Computed values

With DFT (r2SCAN), we obtain for TiTmGe in P4/nmm, No. 129 a bulk modulus of 98 GPa. Calculations on the (10-10) surface of Ti7Ni3 in P63mc (no spin) with DFT (r2SCAN) yield a surface energy of 1.91 J/m2. With hybrid DFT (HSE06), we obtain for Zn$_2$AsI in I-42d, No. 122 a calculated least direct gap of 2.24 eV. Calculations on Fe$_2$Mn$_3$Si$_3$ in P6$_3$/mcm, No. 193 with DFT (r2SCAN) yield a largest atomic moment of 3.20 μB, a magnetisation of 1.54 T, a size of the spin polarisation at Fermi level of 21.2 % and a lead of parallel spins over the best other order of 18 meV per magnetic atom. With r²SCAN+rVV10, we obtain for a Cd$_2$HgSe$_2$S(110) slab in Cmc2$_1$, No. 36 a surface energy of 0.37 J/m2. With DFT (r2SCAN), we obtain for HfCu$_3$Se$_4$ in P-43m, No. 215 a density of 6.18 g/cm³, an energy above competing phases of 74 meV/atom, a cohesive energy of 4.15 eV/atom and a states at Fermi level of 0.96 per eV per atom. With r²SCAN+U, we obtain for jacobsite (Fe$_2$MnO$_4$) a largest atomic moment of 3.99 μB, a magnetisation of 0.75 T and a lead of parallel spins over the best other order of -170 meV per magnetic atom. In experiments on it, the ordered moment is 4.6 μB (spinel, powder, for Mn, 4.2 K, mean over tetrahedral A site, about 81% Mn, rest Fe, neutron diffraction) and the saturation magnetisation is 0.503 T (spinel, 293 K). With hybrid DFT (HSE06), we obtain for rock-salt SrSe a calculated least direct gap of 3.74 eV and a calculated band gap with spin-orbit coupling of 2.95 eV. Experimentally, SrSe (Fm-3m) has a smallest direct gap of 4.47 eV (NaCl type, single crystal, 2 K, direct gap at X point) and a band gap of 3.81 eV (NaCl type, single crystal, 2 K, indirect, X conduction band to Γ valence band).